{"formula": "Hf5WMo2N8", "sg": "Pm", "xc": "rVV10", "remark": "doubtful: it includes the strain energy of another functional's geometry", "mixing energy relative to W3MoN4 and Hf3MoN4 in the Pmn21 structure [meV per atom]": -76.88}